Calculated properties

TiNbCN (space group P4/mmm, tetragonal) was studied in DFT-PBEsol, where its calculated band gap equals 0.00 eV.